[r2SCAN meta-GGA] hexagonal Pt5Ba in P6/mmm: direction-averaged Drude plasma frequency = 4.319 eV, unscreened plasma energy in the basal plane = 3.998 eV, bare c-axis plasma frequency ω_p,c = 4.899 eV, (ρλ)_avg over directions = 14.40 10⁻¹⁶ Ω m², ab-plane ρ × λ = 17.18 10⁻¹⁶ Ω m², out-of-plane (c-axis) ρλ product = 10.88 10⁻¹⁶ Ω m²
[DFT (PBEsol)] MgHf3N in Pm-3m: direction-averaged Drude plasma frequency = 4.097 eV, (ρλ)_avg over directions = 13.60 10⁻¹⁶ Ω m², ν_H = 0.282, aggregate compressional wave velocity V_P = 4.726 km s⁻¹, aggregate shear-wave velocity V_S = 2.603 km s⁻¹, Debye temperature from elastic constants = 333.8 K
[r2SCAN meta-GGA] hexagonal Co3YB2 in P6/mmm, using the ScCo3B2 cell parameters (remark: doubtful): direction-averaged Drude plasma frequency = 3.700 eV, bare c-axis plasma frequency ω_p,c = 5.439 eV, (ρλ)_avg over directions = 16.92 10⁻¹⁶ Ω m², out-of-plane (c-axis) ρλ product = 8.555 10⁻¹⁶ Ω m²
[DFT (PBEsol)] cubic LaAg4Ba in F-43m: direction-averaged Drude plasma frequency = 3.175 eV, (ρλ)_avg over directions = 15.21 10⁻¹⁶ Ω m², ν_H = 0.409, aggregate compressional wave velocity V_P = 3.013 km s⁻¹, aggregate shear-wave velocity V_S = 1.183 km s⁻¹, Debye temperature from elastic constants = 139.9 K